Simulation summary

[HSE06 ΔSCF on r2SCAN+rVV10 geometries] bare AlN (10-10) substrate, surface Al atom (bonded to 3 N, and to C of the adsorbate; 0.1 Å above the adsorbate-free surface's top heavy atom) beside reacted AlMe2(OiPr) (split into C4H10AlO (on Al and N) and CH3 (on Al)), coverage 0.59 per nm² (remark: its lab check passed, but had no case like this; its calibration, in a metal, may not carry over; other products may be lower): Al 2p3/2 BE (vs. E_vac of the adsorbate-free surface, one-point calibration to experiment) = 77.35 eV